DFT results

LaMnRuP2 (I-4m2) by MACE-MPA-0 (machine-learned potential) (remark: doubtful: it relaxed to a cell whose proportions differ from the given one's by over 8%) → bulk modulus 89 GPa
B2 Pd2 Pt1 (No. 5) by GGA-PBEsol → bulk modulus 219 GPa